| Compound | Symmetry | Method | Energy of formation [eV/atom] |
|---|---|---|---|
| NbV7Ru4 | Cm | DFT (PBEsol) | -0.3 |